| formula | symmetry | case | method | remark | result |
|---|---|---|---|---|---|
| amorphous oxide of Ga and Zn in the atomic ratio 2:1 | - | O atom (bonded to 2 Ga and 1 Zn; to 2 Ga and 2 Zn without the defect; 2.88 Å from the defect) at an O vacancy holding one H (charge +1; as H on metal; the missing O was bonded to 2 Ga and 1 Zn; nearest metals Ga at 1.8 Å, Zn at 2.2 Å, Ga at 2.8 Å, Ga at 3.1 Å and Ga at 3.3 Å) | r²SCAN | not checked against measurements; a learned potential made the glass; without the cell's charged background, about 0.2 eV higher per unit of positive charge; with the core hole its sign may differ | initial-state oxygen 1s core-electron binding energy minus its mean value in the film without defects -0.14 eV; ΔE_B(O 1s, initial state) with respect to the same site in the defect-free cell -0.06 eV |
| RuAl | Pm-3m | O migration by the interstitial mechanism | r²SCAN + harmonic transition-state theory | not checked against measurements | common logarithm of the diffusion constant in m² s⁻¹ at 100 °C -29.9; common logarithm of the diffusion constant in m² s⁻¹ at 400 °C -19.3; common logarithm of the diffusion constant in m² s⁻¹ at 800 °C -14.4; Arrhenius activation energy E_a of diffusion at 400 °C 1.75 eV; common logarithm of the diffusion frequency factor D₀ in m²/s at 400 °C -6.2 |
| hydrogen interstitial in melt-quenched amorphous InGaZnO₄ (3 K/ps) | - | total charge -1, r(Zn–H) = 1.54 Å, r(H···O) = 2.39 Å to the nearest O | r²SCAN | a learned potential made the glass; this method's wavenumbers just missed their lab check | maximum harmonic vibrational wavenumber of H 1844 cm^-1; Bader charge of the hydrogen atom -0.39 e |
| 4H-SiC | P63mc | interstitial W, net spin 0 μB at charge +4 and 1 μB at charge +3 | HISS | an unsure charge correction; such values missed their lab check | PL band width W(0 K) for electron capture by the +4 state 0.39 eV |
| Ru_Ni in a-Ni₅₀Zr₅₀ | - | averaged over the different sites | r²SCAN | not checked against measurements; a learned potential made the glass; only 2 sites gave a value | ΔE_sub, reference: bulk Ru, bulk Ni -0.22 eV |
| SiO₂ | P3₁21, trigonal | α-quartz type, under purely uniaxial tensile stress along [21̄1̄0] | r²SCAN | past the first instability in r2SCAN | minimum phonon frequency over q-points commensurate with a small supercell at a tensile strain of 35% (excluding acoustic modes at Γ, imaginary given as negative) -2.03 THz |
| reaction Co(acac)2(g) + 2 SiH3Cl(g) → CoSi2(s) + 2 CH3CCH(g) + 2 HCHO(g) + 2 CO(g) + 3 H2(g) + 2 HCl(g) | - | acac: acetylacetonate | optB88-vdW//rev-vdW-DF2 | this method missed its lab check, putting depositions too far uphill | electronic reaction energy ΔE_r 8.47 eV; free energy change of the reaction at 200 °C, 1 bar of each gas 2.08 eV; free energy change of the reaction at 300 °C, 1 bar of each gas 0.93 eV; free energy change of the reaction at 400 °C, 1 bar of each gas -0.23 eV |
| amorphous oxide with a metal composition of In:Ga:Zn = 2:1:1 | - | H atom (neighbours Zn at 1.65 Å (which has 3 O), In at 1.82 Å (5 O); nearest O at 2.60 and 2.73 Å) at an O vacancy holding one H (charge -1; as H on metal; the missing O was bonded to 1 In, 1 Ga and 2 Zn; nearest metals In at 1.8 Å, Zn at 2.0 Å, Zn at 2.3 Å, Ga at 2.7 Å and Ga at 3.5 Å) | LAK on r²SCAN geometries | such values missed their lab check, which had only other elements; a learned potential made the glass; it may ionize in a larger cell; metals trap two of the electrons, and in HSE06 such forms are almost never as stable as charge +1 | nuclear quadrupole coupling constant C_Q of ²H 0.095 MHz; asymmetry parameter η of the electric field gradient tensor 0.01 |
| W | Im3̄m, cubic | unsupported (111) film with a thickness of 1.83 nm, made, 20-atomic-layer film with current flowing along [12̄1] at 300 K | r²SCAN | not checked against measurements | conductance per unit width in the ballistic limit 8.76 G₀/nm; ballistic conductance per unit area 0.371 ×10¹⁵ S/m²; area-normalized ballistic conductance relative to bulk 0.448; relative conductivity σ/σ_bulk (constant-τ approximation, same τ for both) 0.233 |
| B3 (zinc blende) Al₀.₆₇Sc₀.₃₃N substitutionally doped with 4.17 cation% Ca and 4.17 anion% O | - | cell and ions relaxed to zero stress, single Al₃₀Sc₁₆Ca₂N₄₆O₂ SQS cell | r²SCAN+rVV10 | not checked against measurements | E − E_wz 129.5 meV per formula unit |
| wurtzite-type AlN | - | film orientation (0001), biaxial strain ε = -3% | r²SCAN+rVV10 | - | mean atomic charge of Al from Bader analysis 2.50 e; mean atomic charge of N from Bader analysis -2.50 e |
| Lu-doped wurtzite GaN with Lu on 16.7% of cation sites | - | (0001) thin film, +2% epitaxial strain, one Ga₄₀Lu₈N₄₈ SQS supercell, lowest unconstrained path found for ferroelectric switching of 48 f.u. | PBEsol | not checked against measurements | energy barrier for polarization reversal 81.5 meV per formula unit |
| bilayer of a-HfO₂ on top of a-InGaZnO₄ | - | O atom (bonded to 2 Ga at 1.86 to 1.89 Å, 1 Hf at 2.26 Å and 1 In at 2.34 Å; 3.3 Å from the defect's centre; 2.0 Å into the amorphous InGaZnO4 from the interface) at interstitial H (charge +1; 0.4 Å into the amorphous HfO2 from the interface) in a stack | r²SCAN ΔSCF on HSE06 geometries | atoms' shifts narrowly missed their lab check; one small model of the interface; includes a wider rearrangement of the stack | E_B − ⟨E_B⟩ for O 1s (average taken inside the amorphous InGaZnO₄ without the defect) 0.81 eV |
| gas-phase ligand exchange Pt(CH3)2(cod) + SiH2Cl2 → Pt(CH3)(cod)Cl + SiH2ClCH3 | - | cod: 1,5-cyclooctadiene | transition-state theory with Eckart tunneling on ωB97M-V//ωB97X-D3(BJ) | not checked against measurements; part of the path wasn't followed, so the barrier may be higher | log10(k_∞/k_coll) at 100 °C -22.7; log10(k_∞/k_coll) at 200 °C -19.3; log10(k_∞/k_coll) at 300 °C -17.2; log10(k_∞/k_coll) at 400 °C -15.6 |
| the aqueous cleavage of the Ge-H bond of Ge(SiH3)F2-H (a cluster model of SiGe) by OH⁻ | - | 3 further explicit waters, etchant at 1 mol/L, associative path | PBE0-D3(BJ)/SMD//B3LYP-D4 | this method missed its lab check; the change with temperature is unreliable; rough, as its top isn't a saddle; ωB97M-V's barriers for Ge and SiGe are far above those from measured etch rates | common logarithm of the transition-state theory (TST) rate per bond per second in 1 molar etchant at 80 °C -5.4 |
| dissociation of adsorbed CCCHCHCC into adsorbed CCCHCCC and H on Mo(321) | - | - | harmonic transition-state theory on RPBE//rev-vdW-DF2 | - | log10 of the forward rate coefficient in s⁻¹ at 200 °C 1.3; log10 of the forward rate coefficient in s⁻¹ at 300 °C 3.4; log10 of the forward rate coefficient in s⁻¹ at 400 °C 4.8; log10 of the backward rate constant in site⁻¹ s⁻¹ at 300 °C and unit coverages 4.3 |
| regular Si-O bond near the interface of SiO2 on Si0.75Ge0.25(001) strained to Si | - | 0.6 Å into the Si0.75Ge0.25 from interface 1, total charge 0, reaction: Si-O + H2 → Si-H + H-O | RPBE | one path at one site in one model; not checked against measurements | activation energy of the reverse reaction 0.52 eV |
| baddeleyite-type HfO₂ | - | defect pair of a Ti-for-Hf substitution and H in an interstitial position, charge 0, spin 1/2, about C1 symmetry, nucleus: Ti with 7 O at 2.08 to 2.20 Å and 1 H at 2.20 Å, part of the defect and with the most spin | r²SCAN on HSE06 geometries | transition-metal guests' couplings missed their lab check; much of the isotropic part may be the PAW potential's error; the orbital term is left out, and may be large; in a test radical the isotropic part was over 25% off the all-electron value | ⁴⁷Ti isotropic hyperfine coupling constant 26.3 MHz |
| Ir on W's site in amorphous W39Si23N38 | - | mean over sites | RPBE on r²SCAN geometries | not checked against measurements; a learned potential made the glass; sites were chosen for an easy hop of the host's atom | energy gained on bringing a W vacancy from far away to a neighbouring site -0.10 eV; E_m (hop into adjacent W vacancy) 1.26 eV; excess activation energy of vacancy-mediated hopping over W's own (hop barrier difference less vacancy binding) -0.05 eV |
| aqueous-phase Si–N bond cleavage by H2O, aided by ethylenediamine, in the SiN_x model cluster Si(NH₂)₃-NHSiH₃ | - | 3 extra explicit H2O, [etchant] = 1 M, associative pathway | LC-ωPBE-D3(BJ)/SMD//B3LYP-D4 | this method missed its lab check; in ωB97M-V/SMD it lies below a neighboring minimum, so is no barrier from that side | free energy of the fifth transition state (hydrogen transfer) with respect to the isolated reactants at 25 °C 34.5 kJ mol⁻¹ |
| the fourth transition state in the aqueous cleavage of the Si-Si bond of SiH2(SiH3)-SiH3 (a cluster model of silicon) by HF2⁻ | - | 3 further explicit waters, etchant at 1 mol/L, associative path; at this point: 2 H transfers | B3LYP-D4/C-PCM | - | Si(central)–Si(leaving) bond length 6.097 Å; imaginary-mode frequency ν_i (magnitude) 734 cm^-1 |
| amorphous Ga-Zn oxide (Ga:Zn = 1:1) | - | O atom (bonded to 1 Ga and 2 Zn; 3.03 Å from the defect) at an O vacancy (charge +2; the missing O was bonded to 2 Ga and 2 Zn; nearest metals Ga at 2.5 Å, Zn at 2.6 Å, Zn at 3.0 Å, Ga at 3.1 Å and Zn at 3.1 Å) | HSE06 on r²SCAN geometries | such values missed their lab check; a learned potential made the glass | C_Q(¹⁷O) 5.40 MHz |
| dissociation of CH₃NCH₂* into CH₃NCH* and H* on N-terminated ε-TaN(101̄1) | - | - | RPBE//rev-vdW-DF2 | - | reaction barrier measured from the adsorbed reactant 0.62 eV; TS energy vs. gas-phase reactant -1.57 eV |
| O vacancy (V_O) in an MIM stack of amorphous HfO₂ with Pt(111) electrodes | - | interface 1, 2.1 Å from the electrode's outermost plane, site bonded to 2 Hf and 1 Pt, 9.9×10¹³ /cm² | HSE06 | one site in one model; run without spin | defect-to-electrode electron transfer (Bader charge analysis) 0.93 |
| clean Al(111) | - | surface Al atom (bonded to 9 Al, and to C of the adsorbate; 0.2 Å above the adsorbate-free surface's top heavy atom) beside intact adsorbed acetic acid, coverage = 0.91/nm2 | r²SCAN ΔSCF on r²SCAN+rVV10 geometries | its lab check passed, but had no case like this | Fermi-referenced Al 2p3/2 XPS binding energy calibrated to a single measured peak 72.57 eV; Al 2p3/2 relative binding energy (substrate line set to zero) -0.08 eV; initial-state contribution to the Al 2p3/2 core-level shift relative to the substrate peak -0.15 eV; final-state (screening) contribution to the Al 2p3/2 binding energy shift from the substrate line 0.07 eV |
| amorphous Ga₂O₃ | - | Ga atom (neighbours O at 1.91, 1.91, 1.93, 1.94 and 2.21 Å; nearest metal Ga at 2.96 Å; 3.76 Å from the defect) at an O vacancy (charge +1; the missing O was bonded to 3 Ga; nearest metals Ga at 1.6 Å, Ga at 1.9 Å, Ga at 2.3 Å, Ga at 3.0 Å and Ga at 3.7 Å) | HSE06 on r²SCAN geometries | a learned potential made the glass; this form is never the stable one in HSE06 | l = 0 component of the spin population in the atom's PAW augmentation sphere 0.003 electrons; p-electron spin moment of the atom within its PAW sphere 0.003 electrons; atomic d spin population ρ_d within the PAW radius 0.001 electrons |
| Rh | Fm3̄m, cubic | boron atoms inserted at random interstitial positions, 12.0 defects per 100 lattice sites | PBEsol | - | DOS at E_F 1.4 states/(eV atom) |
| third transition state in the aqueous cleavage of the Si-N bond of Si(NH2)F2-NH2 (a cluster model of silicon nitride) by HF with H3O⁺ | - | 3 further explicit waters, etchant at 1 mol/L, its parts already together, associative path; at this point: Si-O forms | B3LYP-D4/C-PCM | - | distance between the central Si and the leaving N 1.869 Å; imaginary-mode frequency ν_i (magnitude) 40 cm^-1; length of the partially formed Si-O bond 3.161 Å; forming bond–leaving group bond angle 101 ° |
| amidinate ligand loss from Al(N(CH₃)₂)2(Me-amd)* to give Al(N(CH₃)₂)2* and Me-amd* on Al/Rh-terminated RhAl(110) | - | Me-amd: N,N'-dimethylacetamidinate | harmonic transition-state theory on RPBE//rev-vdW-DF2 | the barrier may be far too high, as the path may not begin at the reactant's lowest pose | log10 of the forward rate coefficient in s⁻¹ at 200 °C 9.1; log10 of the forward rate coefficient in s⁻¹ at 300 °C 9.9; log10 of the forward rate coefficient in s⁻¹ at 400 °C 10.5; log10 of the backward rate constant in site⁻¹ s⁻¹ at 300 °C and unit coverages 5.4; common logarithm of the reaction probability per molecule striking the surface from the gas at 300 °C -12.9 |
| B-Ta₂O₅ | C2/c, monoclinic | Ag in an interstitial position, Δμ_i = 0 for all elements, relative to the elemental phases | rev-vdW-DF2 with HSE06 band edges | a lower state may be missing; not checked against measurements | defect formation energy with E_F halfway between the VBM and CBM 1.70 eV; ground-state defect charge for E_F − E_V = E_g/2 1 e |
| reaction Ru(acac)3(g) + 12 O2(g) → Ru(s) + 15 CO2(g) + 21/2 H2(g) | - | acac: acetylacetonate | ωB97M(2) with measured sublimation enthalpies | the same calculation in ωB97M-V missed its lab check | reaction enthalpy at 298 K -49.03 eV |
| amorphous oxide of In and Zn in the atomic ratio 1:2 | - | In atom (neighbours O at 2.07, 2.09, 2.15, 2.34 and 2.36 Å; H at 2.18 Å; nearest metal Zn at 3.11 Å; 2.18 Å from the defect) at interstitial H (charge 0; as H on metal; nearest metals Zn at 1.8 Å, Zn at 2.0 Å, In at 2.2 Å, Zn at 3.1 Å and Zn at 3.1 Å) | r²SCAN | a learned potential made the glass; the structure isn't a minimum in HSE06; this form is never the stable one in HSE06 | l = 0 component of the spin population in the atom's PAW augmentation sphere -0.006 electrons; p-electron spin moment of the atom within its PAW sphere -0.003 electrons; atomic d spin population ρ_d within the PAW radius 0.007 electrons |